Mo(110)/w-Al0.67Sc0.33N(0001)/Mo(110) capacitor in short circuit, 8 cation planes thick, ordered alloy with zigzag chains of the rarer cation, bcc Mo strained to fit the film, abrupt single-domain model, with Ru in place of the metal of the electrode's first plane at its top interface, polarized away from the top interface, at the interface that the polarization points away from | r2SCAN+rVV10 (remark: not checked against measurements; an electrode reconstructed) | density of atomic contacts across the interface between film-side N and electrode-side Ru 15.7 per nm² | shortest distance from a film nitrogen atom to an electrode ruthenium atom 2.09 Å | mean contact distance between the film's nitrogen and the electrode's ruthenium atoms 2.24 Å | density of atomic contacts across the interface between film-side Sc and electrode-side Ru 13.3 per nm² | shortest distance from a film scandium atom to an electrode ruthenium atom 2.71 Å | mean contact distance between the film's scandium and the electrode's ruthenium atoms 3.14 Å